DFT results

r2SCAN on HSE06 geometries run on GaN, complex of a B-for-Ga substitution and a Ca-for-Ga substitution, charge 0, spin 1/2, about Cs symmetry, nucleus: Ga with 4 N at 1.92 to 2.02 Å, 5.25 Å from the atom with the most spin, mean of 2 alike finished: quadrupole coupling eQVzz/h of ⁶⁹Ga = 17.6 MHz, net spin on the atom (in its Voronoi cell) = 0.000 electrons
r2SCAN on HSE06 geometries run on beta-Ga2O3 (C2/m), Nb on Ga's site, charge +1, spin 1/2, on the Ga site with 6 O at a mean 2.00 Å, about Cs symmetry, nucleus: Ga with 4 O at 1.82 to 1.88 Å, 3.49 Å from the atom with the most spin, mean of 2 alike finished: quadrupole coupling eQVzz/h of ⁶⁹Ga = 18.2 MHz, net spin on the atom (in its Voronoi cell) = 0.001 electrons